Task: estimate the r²SCAN result for SrNiH₂O (P4/mmm).
Answer: net magnetic moment 0.00 μB per atom

Task: estimate the r²SCAN+U result for manganese(II) tungstate (Cmcm).
Answer: formation energy -2.18 eV per atom
Experimentally, MnWO4 (P2/c) has a formation enthalpy of -312.5 kcal/mol (298 K, combustion calorimetry).

Q: What does r²SCAN+rVV10 give for Cs₂Bi₄OF₁₂ (F-43m)?
A: The formation energy is -2.60 eV per atom.

Task: estimate the HSE06 result for RaBaPo2 (R-3m).
Answer: computed band gap 2.23 eV

Q: What does r²SCAN give for Fe₃Co₄Si (I4/mmm)?
A: The computed band gap is 0.00 eV.

Task: estimate the HSE06 result for Bi₂CuO₂Br₃ (P-42m).
Answer: computed band gap 1.44 eV

Task: estimate the r²SCAN result for K₂Au₂SnS₄ (Fddd).
Answer: shear modulus 8 GPa and Young's modulus 20 GPa

Q: What does r²SCAN give for wurtz-stannite copper zinc silicon sulfide?
A: The density is 4.04 g/cm³, the energy above competing phases is -15 meV/atom and the cohesive energy is 3.90 eV/atom.
Experiment gives it a density of 3.968 g/cm³ (wurtz-stannite, 300 K, X-ray).

Q: What does r²SCAN+rVV10 give for KInSn₂S₆ (Cmcm)?
A: The energy given off on taking up O2 is 4.42 eV per molecule and the mass that the first step takes up as O2 is 5.5 %.

Task: estimate the r²SCAN+U result for Co₂O(PO₄) (Imma).
Answer: computed least direct gap 0.49 eV

Task: estimate the PBE result for Tm2Pd3PtSn2 (R3m).
Answer: shear modulus 22 GPa and Young's modulus 62 GPa

Q: What does r²SCAN+U give for NiHfF₆ (R-3)?
A: The computed least direct gap is 5.54 eV.

Q: What does a test of r²SCAN+U's magnetic order (no splitting calculated) give for Fe2TiO4 (C2/m)?
A: The mean altermagnetic splitting in HSE06 is 0.000 eV.

Task: estimate the r²SCAN result for Re₃BC (P-3m1).
Answer: bulk modulus 401 GPa

Task: estimate the r²SCAN result for CoVO(AsO₄) (C2/c).
Answer: net magnetic moment 0.12 μB per atom

Task: estimate the r²SCAN+rVV10 result for CoIrS3 (Pna21).
Answer: net magnetic moment 0.00 μB per atom